Crystal, Case, Theory, Remark, Initial-state contribution to the Zn 1s binding energy shift from the average over Zn atoms in the defect-free film [eV], Initial-state zinc 1s core-electron binding energy minus that of the same atom without the defect [eV]
a-InGaZnO (In:Ga:Zn = 1:1:2), "Zn atom (bonded to 4 O; 3.64 Å from the defect) at an O vacancy holding one H (charge +1; as H on metal; the missing O was bonded to 3 In and 1 Zn; nearest metals Zn at 1.9 Å, In at 2.2 Å, In at 2.3 Å, In at 2.7 Å and Zn at 3.6 Å)", r2SCAN, "not checked against measurements; a learned potential made the glass; includes a lasting rearrangement of the glass; without the cell's charged background, about 0.2 eV higher per unit of positive charge; with the core hole its sign may differ", 0.88, 0.09